First-principles data

With LDA, we obtain for a neutral sulfur antisite on the selenium site (SSe) (site 2 of 5) in a sheet of Hf2TaSSe5 (27-atom supercell, referenced to the pure elements) (remark: doubtful: it includes the strain energy of another functional's geometry) an E_form of -0.50 eV.
Calculations on the (100) surface of Ti6CN2O3 (C2/m) (19.1 Å film) with HSE12 yield a D(E) averaged from about 0.2 eV below to about 0.2 eV above E_F of 0.330 states/eV per atom.
Calculations on tin at the arsenic position (SnAs) in Fr3Cu3As2 (R-3m, no. 166) (1/8 substitution) with DD-r2SCANH yield a calculated HOMO-LUMO gap of 1.015 eV, a net magnetic moment of the simulation cell (spin only) of 1 μB and a maximum spin magnetic moment on a single atom of 0.233 μB.
Calculations on ZrNi2Si2 (P4/nmm) with PET-OMat-S (machine-learned potential) yield a G_Hill of 59.98 GPa, a modulus of elasticity (Hill average) of 160.8 GPa, an elastic stiffness c11 of 237.2 GPa, an elastic stiffness c12 of 103.0 GPa, an elastic stiffness c13 of 155.9 GPa and an elastic stiffness c33 of 207.3 GPa.